{"compound": "pristine W(110)", "system": "reaction [C3H8N]* + HfCp(NMe2)3 → NMe2* + [C3H8N]Hf(C5H5)(NMe2)2* (HfCp(NMe2)3 = (cyclopentadienyl)tris(dimethylamido)hafnium) at a full inhibitor layer of trimethylamine (bound by NMe3 → C3H8N* + ½ H2; 3.4 per nm²), less one molecule per cell,, 1.48 nm² periodic slab model", "method": "rev-vdW-DF2//r²SCAN+rVV10", "remark": "not checked against measurements", "transition-state energy (relative to the separated reactants) [eV]": 1.96, "activation barrier (from the adsorbed state) [eV]": 2.88}
{"compound": "low quartz (silica)", "system": "Al-S pair (AlSi–SO), charge +1, atom: S with 1 O at 1.79 Å and 1 Si at 2.18 Å, part of the defect", "method": "PBEsol ΔSCF on r²SCAN geometries", "remark": "such values missed their lab check, which had only other elements; less sure, as charge may have moved towards the hole", "core-level S 2p binding-energy shift (relative to S on O's site at charge 0) [eV]": 2.61}
{"compound": "amorphous InGaZnO4", "system": "O vacancy holding one H (charge 0; as H on metal; the missing O was bonded to 2 Ga and 1 Zn; nearest metals Ga at 1.9 Å, Zn at 2.5 Å, Ga at 2.9 Å, Ga at 3.0 Å and In at 3.6 Å)", "method": "HSE06", "remark": "not checked against measurements; a learned potential made the glass", "energy relative to the mean of the two neighbouring charge states (positive if this form is never stable) [eV]": 1.14}
{"compound": "gas-phase dissociative ionization e⁻ + ZnMe(SiH3) → ZnMe + SiH3⁺ + 2 e⁻", "method": "PBE0-D3(BJ)//ωB97X-D3(BJ)", "remark": "not checked against measurements", "thermochemical threshold energy at 0 K [eV]": 11.11}
{"compound": "amorphous GaZnO_x (Ga/Zn = 1/1)", "system": "Ga atom (neighbours O at 1.89, 1.95, 1.95, 1.95 and 2.01 Å; nearest metal Ga at 3.10 Å; 2.7 Å from the defect) at interstitial H (charge 0; as H on metal; nearest metals Zn at 1.8 Å, Ga at 2.6 Å, Ga at 2.7 Å, Ga at 2.8 Å and Ga at 2.9 Å)", "method": "r²SCAN", "remark": "a learned potential made the glass; this method's Ga and In couplings were 30 to 70% too small in two measured radicals; the isotropic part lacks core polarization; this form is never the stable one in HSE06", "isotropic ⁶⁹Ga hyperfine coupling [MHz]": -16.8, "principal ⁶⁹Ga hyperfine value (smallest in size) [MHz]": -16.1, "principal ⁶⁹Ga hyperfine value (middle in size) [MHz]": -17.0, "principal ⁶⁹Ga hyperfine value (largest in size) [MHz]": -17.3}
{"compound": "XeF2 adsorbed on Si(100)-(2×1), with one OH and one H on each dimer, and every OH on the same side of the row", "system": "coverage 0.85 per nm², intact", "method": "r²SCAN+rVV10", "remark": "at best metastable, as a reacted form is lower in r2SCAN+rVV10", "net Bader charge on the adsorbate [e]": -0.01, "vacuum level shift on adsorption [eV]": -0.07}
{"compound": "wurtzite AlN", "space_group": "P63mc", "system": "C on N's site next to O on N's site, in its lowest form at each charge", "method": "HSE06", "remark": "its two charges lie on unlike sites or axes; it may have changed its form; not checked against measurements", "transition level above the valence band top at -2% biaxial strain in the (001) plane (+1/0) [eV]": 1.309}
{"compound": "amorphous InZnO_x (In/Zn = 1/5)", "system": "Zn atom (bonded to 4 O; 3.89 Å from the defect) at an O vacancy holding one H (charge +1; as H on metal; the missing O was bonded to 4 Zn; nearest metals Zn at 2.0 Å, Zn at 2.1 Å, Zn at 2.2 Å, Zn at 2.6 Å and Zn at 3.6 Å)", "method": "r²SCAN", "remark": "not checked against measurements; a learned potential made the glass; includes a lasting rearrangement of the glass; without the cell's charged background, about 0.2 eV higher per unit of positive charge; with the core hole its sign may differ", "initial-state Zn 1s binding-energy shift (relative to its element's mean in the defect-free film) [eV]": 0.13, "initial-state Zn 1s binding-energy shift (relative to the same atom without the defect) [eV]": -0.06}